B2PSb [R3m], +3% biaxial strain in the (11-20) plane / GGA-PBEsol (remark: doubtful: the gap is so narrow that the bands may be crossed or inverted) / computed smallest direct gap 1.120 eV
trigonal F$_6$LiRhSr [P312, no. 149] / HISS / computed smallest direct gap 6.126 eV / shear modulus (Hill average) 26.23 GPa / Young's modulus (Hill average) 68.95 GPa / elastic constant C11 90.24 GPa / elastic constant C12 42.27 GPa / elastic constant C13 50.13 GPa
rhombohedral Ge$_2$Hf$_2$NiPt [R3m, no. 160], at the lattice parameters of Ti$_2$PtNiGe$_2$ / evGW0@r²SCAN / computed smallest direct gap 1.760 eV
monoclinic CuLi$_5$O$_4$ [C2/m, no. 12], -1.5% (100) biaxial strain / LDA+U / computed smallest direct gap 1.527 eV